Computed values

Task: estimate the r2SCAN+rVV10 result for the reaction HfCp(NMe2)3 → Hf(C5H5)(NMe2)2* + NMe2* (HfCp(NMe2)3 = (cyclopentadienyl)tris(dimethylamido)hafnium) at a full inhibitor layer of ethanol (bound by EtOH → C2H5O* + ½ H2; 5.7 per nm²) on clean Ru(0001) (in-plane cell area 1.57 nm²) (remark: not checked against measurements; a product has no bond to the surface, and might desorb; includes a rearrangement of the surface; the inhibitors move aside, over an unknown barrier).
Answer: reaction energy to the adsorbed products, relative to the separated reactants -0.85 eV

Q: What does r2SCAN+rVV10//rev-vdW-DF2 give for MoOI* → MoI* + O* on Mo(110) (remark: this method puts whole depositions too far uphill)?
A: The reaction energy with each species adsorbed separately is -0.08 eV.

Task: estimate the RPBE//rev-vdW-DF2 result for the reaction Ru(chd)* → Ru* + chd* on Al-terminated RuAl(100) precovered with 9.3 Al per nm² (1.07 nm² cell, chd: 1,3-cyclohexadiene) (remark: this method puts whole depositions too far uphill).
Answer: reaction energy with each species adsorbed separately 0.89 eV